First-principles data

| crystal | symmetry | system | method | remark | result |
|---|---|---|---|---|---|
| rhombohedral lanthanum aluminum oxide | R3̄c, rhombohedral | bismuth-for-aluminum substitution, total magnetic moment 0 μB for q = +2 and 1 μB for q = +1 | HSE06 | one charge is never the lowest (negative U) | charge-state transition level (2+/1+) referenced to the VBM 3.05 eV; charge-state transition level (2+/1+) under the CBM 2.42 eV |
| wurtzite GaN | P63mc | In on Ga's site next to a vacancy of Ga, net spin 2 μB at charge -1 and 1 μB at charge -2, in a metastable form at charge -2 | HISS | this method missed its lab check | charge-state transition level (1-/2-) referenced to the VBM 2.30 eV; charge-state transition level (1-/2-) under the CBM 1.76 eV |